Computed values

Calculations on HfSTe (F-43m) with PBEsol yield a bulk elastic modulus of 40 GPa.